formula; symmetry; method; maximum magnetic moment on an individual atom [μB]; magnetic polarization J [T]; lowest energy among non-FM spin configurations, referenced to FM [meV per magnetic atom]
Fe4Pb2Ba3O11; I4/mmm, #139; DFT (r2SCAN); 3.60; 0.00; -214